DFT results

According to HSE06 hybrid DFT, Ca₃In₂As₄ (space group C2/m, monoclinic) has a calculated min. direct gap of 1.055 eV and an orientationally averaged effective hole mass (harmonic average) of 0.533 m₀.